DFT results

With ωB97M-V//ωB97X-D3(BJ), we obtain for gaseous Ti(MeCp)H3 (name: trihydrido(methylcyclopentadienyl)titanium) a carbon 2p content of the orbital vacated by vertical electron removal of 76 %, a titanium 3d content of the orbital vacated by vertical electron removal of 17 %, a hydrogen 1s content of the orbital vacated by vertical electron removal of 5 % and an RMS radius of the orbital vacated by vertical ionization of 1.8 Å.